{"compound": "orthorhombic NbReMo2Se8", "space_group": "No. 25", "system": "under biaxial strain of +3% in the (010) plane", "method": "r2SCAN+rVV10", "average DOS within approximately ±0.4 eV of the Fermi level [states/eV per atom]": 0.394, "strain energy Es [meV/atom]": 22.81, "mean in-plane stress σ∥ (positive = tensile) [GPa]": 5.690}
{"compound": "FePtNi2", "space_group": "F222", "method": "DFT-LDA", "average DOS within approximately ±0.4 eV of the Fermi level [states/eV per atom]": 1.121, "degree of spin polarisation around EF [%]": -35.76, "largest atomic spin magnetic moment [Bohr magnetons]": 2.902}
{"compound": "trigonal Ga5Al3N6As2", "space_group": "No. 156", "method": "DFT (PBEsol)", "average DOS within approximately ±0.4 eV of the Fermi level [states/eV per atom]": 0.141}
{"compound": "monoclinic Y6AlGaSe4", "space_group": "No. 12", "method": "r2SCAN meta-GGA", "average DOS within approximately ±0.4 eV of the Fermi level [states/eV per atom]": 0.243, "maximum phonon frequency at Γ (simulation cell) [1/cm]": 305.3, "formation energy referenced to the Immm phases of Y3GaSe2 and Y3AlSe2 [meV/atom]": 1.664}
{"compound": "tetragonal Ta8AlGaGe2", "space_group": "No. 89", "method": "MS-B86bl", "average DOS within approximately ±0.4 eV of the Fermi level [states/eV per atom]": 0.586, "formation energy referenced to the I422 phases of Ta4AlGe and Ta4GaGe [meV/atom]": -0.455}
{"compound": "IrCuAl2", "space_group": "Cmme", "method": "HISS", "average DOS within approximately ±0.4 eV of the Fermi level [states/eV per atom]": 0.052}
{"compound": "tetragonal Ti2Co3NiAl6", "space_group": "No. 107", "system": "under 3 GPa pressure", "method": "OFR2", "average DOS within approximately ±0.4 eV of the Fermi level [states/eV per atom]": 0.598}
{"compound": "trigonal Ga5AlPSb5", "space_group": "No. 156", "system": "lattice parameters set to Ga5AlPAs5 values", "method": "r2SCAN meta-GGA", "average DOS within approximately ±0.4 eV of the Fermi level [states/eV per atom]": 0.045}